crystal & symmetry & functional & formation energy from the elements [eV per atom] \\
\hline
orthorhombic Hf₃CdN & Cmcm & DFT (r2SCAN) & -0.85 \\